DFT results

## MgH₂ [Pbca, orthorhombic]
r2SCAN results
electron effective mass m*: 0.62 m_0

## TaCoGa5 [P4/mmm]
r2SCAN results
Co quadrupolar coupling constant CQ (absolute value): 11.7 MHz
Co NQR frequency ν_NQR (highest line): 2.50 MHz